Computed values

compound; symmetry; case; method; remark; result
Au1 Ge2 Ni1; P-3m1; (01-11) face, no spin; r2SCAN; -; E_vac − EF 4.75 eV
Na4Ba3P4; Immm; -; Kwant, on bands from HSE06 with spin-orbit coupling; or more, for an indirect gap, without phonons; zero-bias tunneling resistance 5 log₁₀ of Ω cm²
Cd1 Er4 Pt1; F-43m; -; r2SCAN; -; "calculated density 10.59 g/cc; signed distance to the hull of all other phases (positive above) -14 meV atom⁻¹; DOS at the Fermi level 0.78 per eV per atom"
As1 Cd1 P1; I2₁2₁2₁; -; Boltzmann equation in r2SCAN; -; "fraction of the phonon thermal conductivity carried by interband tunneling at room temperature (r2SCAN BTE) 1.83 %; highest-to-lowest directional ratio of lattice thermal conductivity κl at room temperature obtained by solving the BTE with r2SCAN force constants 1.67; 300 K lattice thermal conductivity (LTC) in the lowest-κ direction from r2SCAN Boltzmann transport calculations 3.31 W/mK; mean fractional phonon linewidth at room temperature from r²SCAN Boltzmann transport calculations 1.58 %; orientationally averaged κ_lat at room temperature from r2SCAN 4.24 W/mK"